Computed values

## Cu2Ga2Se3S (space group C2)
B3LYP results
remark: doubtful: it includes the strain energy of another functional's geometry
CuGaSe2–CuGaS2 mixing energy (I-42d endmembers as reference): 5.275 meV per atom